Q: What does DFT-HSE06 give for AuZn$_2$Ga (P4/mmm) (remark: doubtful: it includes the strain energy of another functional's geometry)?
A: The formation energy per atom is -0.12 eV atom⁻¹.

Q: What does DFT-PBEsol give for the Lu$_{\mathrm{Pt}}$ defect in NiAs-type PtSn (P6$_3$/mmc) (1 out of 16) (remark: doubtful)?
A: The ΔE$_{sub}$ is 1.24 eV.

Task: estimate the DFT-PBEsol result for Bi substituting for Sb in SrRu4Sb12 (Im-3) (1 in 24).
Answer: DOS within ~0.4 eV of E$_F$ 0.633 states/eV per atom

Q: What does PET-OMAD-S (machine-learned potential) give for Pt$_3$Cu$_4$ (C2/m) (remark: without LO-TO splitting)?
A: The highest optical phonon frequency at Γ is 230 1/cm.

Task: estimate the DFT-HSE06 result for the neutral Cu$_{\mathrm{i}}$ defect in CsMnO$_6$At (P312) (27-atom supercell, elemental reference states) (remark: doubtful: it includes the strain energy of another functional's geometry).
Answer: formation energy 1.78 eV

Task: estimate the r2SCAN+SOC result for the (11$\bar{2}$0) facet of ordered InP$_{0.8}$As$_{0.2}$ (R$\bar{3}$m) (3.9 Å thick layer) (remark: doubtful: it includes the strain energy of another functional's geometry).
Answer: E$_{surf}$ 0.52 J m-2

Q: What does DFT-HSE06 give for MgLa$_2$Al (P4/mmm) (remark: doubtful: it includes the strain energy of another functional's geometry)?
A: The formation energy per atom is -0.31 eV atom⁻¹.

Q: What does HSE06+D3(BJ) give for Hf$_2$Zr$_2$SnS$_{10}$ (C2/m)?
A: The calculated minimum direct energy gap is 1.994 eV and the m$_h$* (harmonic average over directions) is 0.812 m_e.

Task: estimate the HISS result for the Sb$_{\mathrm{W}}$ defect (site 1 of 2) in NbW$_3$Se$_8$ (Imm2) (1 out of 6).
Answer: DOS within ~0.4 eV of E$_F$ 0.118 states/eV per atom

Q: What does PET-OMat-S (machine-learned potential) give for the Br$_{\mathrm{Se}}$ defect (site 2 of 5) in ordered CdS$_{0.375}$Se$_{0.625}$ (P3m1) (1 out of 15)?
A: The ΔE$_{sub}$ is 0.08 eV.

Task: estimate the DFT-r2SCAN result for Hf2PdSi2 (Immm).
Answer: DOS within ~0.4 eV of E$_F$ 0.494 states/eV per atom

Q: What does DFT-r2SCAN give for Pb substituting for Al (next to 1 Au and 3 Ge) in CaAuAl4Ge2 (R-3m) (1 in 16)?
A: The DOS within ~0.4 eV of E$_F$ is 0.170 states/eV per atom.

Q: What does evGW0@r2SCAN give for the neutral Sr$_{\mathrm{Ca}}$ defect in SrCaTi$_2$O$_6$ (I$\bar{4}$2m) (40 atoms per supercell)?
A: The calculated largest energy gap near the Fermi level is 3.664 eV and the calculated gap between the highest occupied and lowest unoccupied levels is 3.664 eV.

Task: estimate the SCAN+rVV10 result for Pb$_4$SnS$_3$Se$_2$ (Imm2).
Answer: calculated largest energy gap near the Fermi level 0.331 eV and calculated gap between the highest occupied and lowest unoccupied levels 0.331 eV

Q: What does SG4 give for Ba$_3$Nb$_2$TiO$_9$ (P$\bar{3}$m1)?
A: The average volume per atom is 13.2 Å^3/atom.

Task: estimate the DFT-r2SCAN result for Ti$_{11}$PdIr$_4$ (C2) (middle impurity pair).
Answer: shortest Pd···Pd pair distance d$_{min}$ 3.109 Å